formula  space group  system  functional  remark  result
Mg4TiSnO8  P-1  -1% biaxial strain in the (001) plane  r²SCAN  -  atomic volume 12 Å3/atom
RuCoSi4  R-3m  -  PBEsol  -  formation energy -0.5 eV per atom
C20H14N2O2  P-1  -  SOGGA11  doubtful: it includes the strain energy of another functional's geometry  formation energy 0.0 eV per atom
NaAuO2  Cmcm  [010] axis strained uniaxially by +2%  r²SCAN  -  calculated bandgap 1.5 eV
CsScMgF6  P312  -  r²SCAN  -  ρ 3.188 g/cm3; ⟨d_NN⟩ 2.107 Å; lattice constant a 5.440 Å; c-axis lattice parameter 6.426 Å; avg. NN distance at the Mg site (6 neighbors) 1.992 Å
AgAuGa2Se4  I-4  +0.75% uniaxial strain along [100]  r²SCANh  -  calculated bandgap 0.8 eV
MnNi2Al5  I4/mmm  -  MACE-MPA-0 (machine-learned potential)  -  atomic volume 13 Å3/atom
CaHfN2  Pmmn  -  LDA  doubtful: it includes the strain energy of another functional's geometry  formation energy -1.8 eV per atom